With LAK ΔSCF on r2SCAN geometries, we obtain for an O atom (neighbours In at 2.08 Å (which has 5 O), In at 2.12 Å (5 O), In at 2.21 Å (6 O), Zn at 2.25 Å (5 O); 3.72 Å from the defect) at an O vacancy holding two H (charge 0; as two H on metals; the missing O was bonded to 3 In; nearest metals In at 1.8 Å, In at 2.3 Å, In at 2.4 Å, In at 3.1 Å and In at 3.3 Å) in a-InZnO (In:Zn = 5:1) (remark: not checked against measurements; a learned potential made the glass) an O 1s core-level shift (CLS) from the mean O binding energy in the pristine film of -0.30 eV.
Calculations on interstitial O near the interface of SiO2 on the polar faces of 4H-SiC (0.7 Å into the amorphous SiO2 from interface 1, the Si face, (0001), of 4H-SiC against SiO2, bonded to 1 C + 1 Si at charge +2, bonded to 1 Si at charge -2) with HISS (remark: one site in one model; the same calculation in HSE06 missed its lab check) yield an effective correlation energy U for defect charge q = +1 of -0.05 eV, an effective correlation energy U for defect charge q = 0 of 3.43 eV and an effective correlation energy U for defect charge q = -1 of -0.43 eV.
Calculations on a single Rh_Al defect 1.1 Å beneath the Al-terminated Al3Ti(110) surface with RPBE on rescaled rev-vdW-DF2 geometries (remark: the same calculation in rev-vdW-DF2 missed its lab check on pure metals) yield an energy to replace one aluminum atom with rhodium using the elemental solids as reservoirs of -0.40 eV and a segregation energy relative to the equivalent site 4.0 Å below the surface (negative if this site is favored) of -0.71 eV.
Calculations on the entrance-channel complex of the gas-phase InH2F + BH3 → InH3 + BH2F exchange reaction (calculated as a singlet) with r2SCAN-D4//ωB97X-D3(BJ) (remark: not checked against measurements) yield an enthalpy relative to the separated reactants at 298 K of -126.0 kJ/mol.
With HSE06 ΔSCF on r2SCAN+rVV10 geometries, we obtain for an O atom (in a molecule with no bond to the surface; bonded to H and O; donating an H bond to O; one of 2 alike) of intact adsorbed H2O2 on amorphous InGaZnO4 with 6.9 OH per nm² (coverage 0.86 per nm²) (remark: its lab check passed, but had no case like this; one small patch, and a learned potential made the glass; the surface is metastable, as it has a lower form; less sure, as electrons probably drifted into a level that the hole pulls down) an O 1s BE (vs. E_vac of the adsorbate-free surface, one-point calibration to experiment) of 538.08 eV and an EB(O 1s) − EB(substrate O 1s) of 3.54 eV.
Calculations on the O_i–Ti_In pair in bixbyite indium sesquioxide (Ia-3) (charge -1, on the In site with 6 O at 2.13 to 2.23 Å, atom: In with 7 O at 2.14 to 2.32 Å, 2.2 Å from the defect) with r2SCAN meta-GGA yield a ground-state partial charge on indium from Bader analysis of 1.97 e and an In Bader charge variation ΔQ with respect to the perfect lattice of 0.04 e.
Calculations on t-phase HfO2 (P42/nmc) with 6.25% Mg (cation-site basis) and 3.12% compensating O vacancies (O-site basis) (Hf30Mg2O62 SQS supercell, one configuration, matched to the polar phase's (001) plane at -2% biaxial strain, own lowest-energy orientation) with DFT-LDA (remark: not checked against measurements; the tetragonal cell is distorted, and is tetragonal only on average) yield an ε∞ (mean) of 5.04.
Calculations on the reaction CH3OH* → CH3* + OH* on Ru(0001) precovered with 5.9 C2H5 per nm² (1.02 nm² cell) with rev-vdW-DF2 (remark: this method missed its lab check on clean surfaces' barriers; the program warned about an electronic state; a lower path, on which other bonds change too, may exist) yield an activation energy from the adsorbed reactant of 2.22 eV, a reverse barrier referenced to the products adsorbed separately of 2.33 eV and a transition-state energy referenced to the vapor-phase reactant of 1.90 eV.
With HSE06 hybrid DFT, we obtain for interstitial H near the interface of GeO2 on Ge(001) (7.7 Å into the Ge from interface 2, bonded to 2 Ge at charge +1, bonded to 1 Ge at charge -1) (remark: one site in one model; a metastable level; this method missed its lab check) a vertical (Franck–Condon) transition level from charge state +1 to 0, above EV of Ge of 0.54 eV, a structural relaxation energy after vertical charging, q = +1 to q = 0 of 0.07 eV, a vertical (Franck–Condon) transition level from charge state 0 to +1, above EV of Ge of 0.40 eV, a structural relaxation energy after vertical charging, q = 0 to q = +1 of 0.07 eV and a ΔQ (+1/0) of 1.9 amu^½ Å.
Calculations on the In_Si–Au_Si pair in diamond cubic silicon (Fd-3m) (charge -1, spin 1/2, about Cs symmetry, nucleus: Au with 3 Si at 2.35 to 2.39 Å and 1 In at 2.74 Å, part of the defect, 2.38 Å from the atom with the most spin) with r2SCAN on HSE06 geometries (remark: transition-metal guests' couplings missed their lab check; the orbital term is left out, and may be large) yield an isotropic hyperfine parameter a for ¹⁹⁷Au of -36.1 MHz and an axial hyperfine constant b of the ¹⁹⁷Au nucleus (where A∥ = a + 2b) of 17.9 MHz.
Calculations on B_i in Nb4N3 (I4/mmm) (in equilibrium with B2H6 and H2 at 1 bar each, compound phases excluded) with r2SCAN+rVV10 on rescaled r2SCAN geometries (remark: not checked against measurements; beyond the dilute limit, so only a formal value) yield a log₁₀ solubility of B (B/host atomic ratio) at 100 °C of 16.3, a log₁₀ solubility of B (B/host atomic ratio) at 400 °C of 10.9 and a log₁₀ solubility of B (B/host atomic ratio) at 800 °C of 8.5.
With HSE06 hybrid DFT, we obtain for Zn on Hf's site near the interface of amorphous HfO2 on amorphous InGa3Zn2O8 (1.7 Å into the amorphous HfO2 from interface 1, at a site bonded to 6 O) (remark: one site in one model; a metastable level; involves a charge at which the stack's own anions bond to each other; not converged with the cell's size; this method missed its lab check) a (0/-1) charge transition level above the a-InGa3Zn2O8 VBM of 2.65 eV, a trap level (0/-1) below EC of a-InGa3Zn2O8 of 0.21 eV, a (0/-1) charge transition level above the a-HfO2 VBM of 2.10 eV and a trap level (0/-1) below EC of a-HfO2 of 3.45 eV.
Calculations on Ni substituting for Al at the Σ5 (310)[001] symmetric tilt grain boundary in θ-CuAl2 (one solute atom per 0.91 nm²) with DFT (PBEsol) (remark: not checked against measurements) yield a Δ(2γ_int) per solute atom in the Rice-Wang model, solute at its most stable site on either fracture surface (negative = embrittling) of 0.42 eV.
With r2SCAN+rVV10, we obtain for Hf0.5Zr0.5O2:(La,H) in the polar Pca2₁ phase, 3.12% cation-site La and 1.56% anion-site H (zero external stress, random alloy modelled by one Zr16Hf15LaO63H SQS) a cell volume normalized per cation site of 33.81 Å3 and a ⟨δ_polar⟩ of the anions from fluorite sites of 0.283 Å.
Calculations on the v_Si–P_Si pair in 4H-silicon carbide (P63mc) (h and k Si sites, moment 2 μB for q = +1 and 3 μB for q = 0, metastable structure for q = +1) with HSE06 hybrid DFT (remark: the same atoms are lower as another defect; may be a broken-symmetry spin state; the spin is unsure; such barriers missed their lab check, and real ones can be far lower) yield a classical activation energy for hole capture at charge 0, from the CC diagram of 0.22 eV and a Marcus barrier for valence-band hole capture by the 0 charge state of 0.24 eV.
With r2SCAN ΔSCF on r2SCAN+rVV10 geometries, we obtain for a surface Ge atom (bonded to 3 Ge, and to Zr of the adsorbate; 0.3 Å below the adsorbate-free surface's top heavy atom) beside intact adsorbed ZrCl4 on bare Ge(100), with buckled dimers (p(2×2)) (coverage 0.78 per nm²) (remark: its lab check passed, but had no case like this; a 3p hole stands in for the 3d one) a Ge 3d5/2 BE (vs. E_vac of the adsorbate-free surface, one-point calibration to experiment) of 33.49 eV, an EB(Ge 3d5/2) − EB(substrate Ge 3d5/2) of -0.31 eV, a Ge 3d5/2 initial-state shift vs. the substrate line of -0.29 eV and a Ge 3d5/2 final-state shift vs. the substrate line of -0.02 eV.
Calculations on a surface Zr atom (bonded to 5 O, and to Cl of the adsorbate; 1.0 Å below the adsorbate-free surface's top heavy atom; one of 2 alike) beside the adsorbed product of the step SiCl3* → SiCl2* + Cl* (earlier: Si2Cl6 dissociates at its bond to SiCl3; SiCl3 = trichlorosilyl) on bare monoclinic ZrO2(-111) (coverage 0.75 per nm²) with PBEsol ΔSCF on r2SCAN+rVV10 geometries (remark: its lab check passed, but had no case like this; its calibration, in a metal, may not carry over; the product may have lower forms; less sure for a transition metal in a compound) yield a Zr 3d5/2 BE (vs. E_vac of the adsorbate-free surface, one-point calibration to experiment) of 186.64 eV.
Calculations on Ti(N(CH3)2)4 adsorbed on Si-terminated C54-TiSi2(111) precovered with 3.9 N(CH3)2 per nm² (slab cell with a surface area of 1.82 nm²) with RPBE//rev-vdW-DF2 (remark: the same calculation in rev-vdW-DF2 missed its lab check on clean surfaces; the search may have missed a lower arrangement of the layer; it binds differently on the clean surface) yield an adsorption energy relative to that on the clean surface (positive = destabilized) of 0.05 eV.
With PBE0-D3(BJ)//ωB97X-D3(BJ), we obtain for the gas-phase dissociative ionization e⁻ + MgH(NiPr2) → MgH⁺ + NiPr2 + 2 e⁻ (remark: not checked against measurements) a minimum energy thermochemically required for the reaction at 0 K of 9.97 eV.
With r2SCAN+rVV10 + spin-orbit coupling, we obtain for adjacent substitutional niobium (on the tungsten site) and carbon (on the selenium site) in free-standing monolayer 2H-WSe2 (remark: such values missed their lab check) a transition level ε(+/0) measured from the VBM of -0.39 eV, a transition level ε(+/0) measured down from the CBM of 1.80 eV, a (+1/0) charge transition level relative to the vacuum level of -5.48 eV, a transition level ε(0/-) measured from the VBM of 0.38 eV, a transition level ε(0/-) measured down from the CBM of 1.03 eV and a (0/-1) charge transition level relative to the vacuum level of -4.70 eV.
Calculations on the aqueous oxidation of the Si-H bond of SiH-H on an edge of a ten-atom cage cut from silicon and capped with H, as on a (100) face (a cluster model of silicon) by peracetic acid with HF (3 further explicit waters, etchant at 1 mol/L, its parts already together, one-step oxidation) with ωB97M-V/SMD//B3LYP-D4 (remark: this method missed its lab check) yield a free energy of activation ΔG_act (25 °C, max. rise from reactants or any prior minimum) of 132.9 kJ/mol and a lg(k/s⁻¹) per bond from Eyring theory at 25 °C and c(preassociated etchant) = 1 mol/L of -10.5.
Calculations on the reaction Ga-O + HBr → Ga-Br + H-O of one molecule with one Ga-O bond in Ga2O3 in the amorphous state (one bond selected for low TS and product energies, r = 1.79 Å, CN(attacked Ga) = 4 O, CN(leaving O) = 2 Ga, angle at the leaving atom 103°) with PBE0-D3(BJ) on r2SCAN+rVV10 geometries (remark: a learned potential made the glass; the molecule falls apart with no barrier; the attacked bond doesn't fully break) yield a calculated Γ-point band gap of the product supercell of 3.91 eV.
Calculations on an O atom (bonded to 4 Zn; 3.21 Å from the defect) at an O vacancy holding one H (charge -1; as H on metal; the missing O was bonded to 2 Ga and 1 Zn; nearest metals Ga at 1.6 Å, Zn at 2.0 Å, Ga at 2.9 Å, Zn at 3.0 Å and Zn at 3.3 Å) in amorphous Ga-Zn oxide (Ga:Zn = 1:5) with r2SCAN meta-GGA (remark: such values missed their lab check; a learned potential made the glass; metals trap two of the electrons, and in HSE06 such forms are almost never as stable as charge +1) yield a ¹⁷O quadrupole coupling constant (C_Q) of -2.39 MHz and a quadrupole asymmetry parameter η of 0.51.
Calculations on hydrogen interstitial defect in amorphous In-Ga-Mg oxide of metal composition In:Ga:Mg = 1:1:1 (charge +1, hydroxyl O bonded to Mg at 2.08 and 2.09 Å and In at 2.10 Å, next O at 1.67 Å from H) with r2SCAN meta-GGA (remark: a learned potential made the glass; this method's wavenumbers just missed their lab check) yield an ω(O-H), harmonic stretch of 3086 cm-1, a d_O-H of 0.997 Å and a Bader charge of H of 0.61 e.
Calculations on the reaction GaCH3(g) + NH2* → NH(GaH(CH3))* (insertion in a surface bond) at a surface In atom on InN(0001) surface with spectator H adatoms away from the reaction site (H on 3 of every 4 surface atoms, including a neighbouring In, 1.30 nm² slab cell) with r2SCAN+rVV10 (remark: not checked against measurements; its electronic state is in doubt; the path was followed in a higher electronic state; the surface has already gained unpaired spins; the surface rearranged as it relaxed) yield a reactant adsorption energy (negative if bound) of -2.64 eV.
With HISS, we obtain for the N_O centre near the interface of Al2O3-capped Al0.25Ga0.75N(0001) (interface 2, Al0.25Ga0.75N (000-1) (N face)/amorphous Al2O3, d = 2.9 Å into the Al2O3, site bonded to 3 Al atoms) (remark: one site in one model; includes a wider rearrangement of the stack; not converged with the cell's size; its depth differs with its charge; the same calculation in HSE06 missed its lab check) an effective correlation energy U for defect charge q = +2 of 1.45 eV.
With rev-vdW-DF2//r2SCAN+rVV10, we obtain for the reaction HF(g) → F(surface) + 1/2 H2(g) on F-covered Rh(100) at a coverage of 0.9 F atoms/nm², starting from the clean surface (1.15 nm² slab cell) (remark: r2SCAN+rVV10 missed its lab check) a mean ΔE_rxn from zero up to this coverage of -0.12 eV.
Calculations on the reaction O-H* + O-NbF4* → (O)2NbF3* + HF (later ligand exchange; following O-H* + NbF5 → O-NbF4* + HF; the grafted Nb is bonded to one O and one OH of the surface) on amorphous SiO2 with 4.1 OH/nm² (in-plane supercell area 1.45 nm²) with transition-state theory on RPBE//r2SCAN+rVV10 (remark: r2SCAN+rVV10 missed its lab check on barriers; a lower path may exist; one patch of a glass that a learned potential made; the saddle may be that of another motion) yield a log₁₀ of the first-order rate constant for barrier crossing at 100 °C, in s⁻¹ of -0.1, a log₁₀ of the first-order rate constant for barrier crossing at 200 °C, in s⁻¹ of 2.8, a log₁₀ of the first-order rate constant for barrier crossing at 300 °C, in s⁻¹ of 4.7 and a log₁₀ of the first-order rate constant for barrier crossing at 400 °C, in s⁻¹ of 6.1.
With PBE0-D3(BJ)/SMD//B3LYP-D4, we obtain for aqueous-phase scission of the tin–oxygen bond in Sn(OH)-OSnOH (a molecular model for SnO) by the OH⁻ ion (3 extra explicit H2O, [etchant] = 1 M, hydrolysis pathway) (remark: this method missed its lab check; no saddle was found, so a constrained structure stands in for it; includes the metal's uptake of water; the metal may hold too few waters; forms with a further bridge, which can be much lower, were left out) a relative Gibbs free energy of the Sn–O cleavage TS at 25 °C (separated reactants = 0) of -62.7 kJ/mol.
With HSE06 hybrid DFT, we obtain for a Ga vacancy near the SiO2 interface on both polar faces of GaN (0.6-Å depth in GaN relative to interface 1, (0001) (Ga-polar) GaN face adjoining SiO2, bonded to 3 N plus 1 O atoms) (remark: one site in one model; a metastable level; a nearby site is lower; a lower state of another sort isn't counted; includes a wider rearrangement of the stack; this method missed its lab check) an energy of the -1/-2 transition level relative to the valence-band edge of GaN of 2.04 eV, a (-1/-2) charge transition level below the CBM of GaN of 1.17 eV, a (-1/-2) charge transition level above the a-SiO2 VBM of 3.07 eV and a trap level (-1/-2) below EC of a-SiO2 of 4.40 eV.
Calculations on H in place of one Ir atom 2.2 Å below the stepped Ir(211) surface (H sits at the side of the vacancy, whose formation is included) with r2SCAN+rVV10 on rescaled rev-vdW-DF2 geometries (remark: the same calculation in rev-vdW-DF2 missed its lab check on pure metals; metastable, as the impurity lies lower away from the site) yield a substitutional energy of H in place of Ir (H from ½ H2 gas, Ir to bulk Ir) of 1.10 eV and a segregation energy relative to the equivalent site 4.6 Å below the surface (negative if this site is favored) of -0.84 eV.
With r2SCAN+rVV10, we obtain for the band of the rock of CH3 bonded to N (mixed with the rock of CH3 bonded to C; the 3rd highest in wavenumber of 3 such; 2 modes per cell) at the reacting site after the step Hf(NEtMe)4 → Hf(NEtMe)3* + NEtMe* on bare (0001)-oriented β-Si3N4 surface (1.5 nm² per periodic cell) (remark: such values missed their lab check in r2SCAN+rVV10; the product may have lower forms) an intensity-weighted band center in the harmonic approximation of 1069 cm-1.